First-principles data

At the HSE06 level, Au on Si's site next to interstitial vanadium (V, which isn't a vacancy) in diamond cubic Si in Fd-3m (charge +2, spin 1, about C2v symmetry, nucleus: Si with 4 Si at 2.35 to 2.41 Å and 1 V at 2.75 Å, 2.75 Å from the atom with the most spin) (remark: the isotropic part lacks core polarization) shows an isotropic part of the ²⁹Si hyperfine tensor of 0.30 MHz and a b(²⁹Si) (A∥ = a + 2b) of -4.58 MHz.
At the DD-PBE0 on HSE06 geometries level, a F interstitial next to a vanadium dopant on a Si site in 4H-SiC (4H polytype, charge -1, spin 1/2, on the hexagonal site of Si, about Cs symmetry, nucleus: Si with 4 C at 1.85 to 1.90 Å, 3.1 Å from the atom with the most spin, mean of 2 alike) (remark: a mean over unlike nuclei or directions; the isotropic part lacks core polarization) shows an isotropic part of the ²⁹Si hyperfine tensor of -26.7 MHz and a b(²⁹Si) (A∥ = a + 2b) of -1.65 MHz.